First-principles data

Formula & System & Theory & Maximum kinetic energy of any atom other than the PKA at a recoil energy of 11.9 eV [eV] & Maximum kinetic energy of any atom other than the PKA at a recoil energy of 14.3 eV [eV] & Maximum kinetic energy of any atom other than the PKA at a recoil energy of 17.2 eV [eV] & Maximum kinetic energy of any atom other than the PKA at a recoil energy of 18.8 eV [eV] & Maximum kinetic energy of any atom other than the PKA at a recoil energy of 20.6 eV [eV] & Maximum kinetic energy of any atom other than the PKA at a recoil energy of 22.6 eV [eV] \\
\hline
BN & B knock-on, h-BN structure, bonded to 3 N, 192-atom cell, 0 K, r2SCAN+rVV10 lattice parameters, PKA direction [0.37 -1 0.63 0.62] in four-index notation, 58° off-bond, 0.6 Å impact parameter on the N atom 4.1 Å ahead & r2SCAN molecular dynamics & 1.3 & 1.5 & 1.6 & 1.5 & 2.2 & 2.5 \\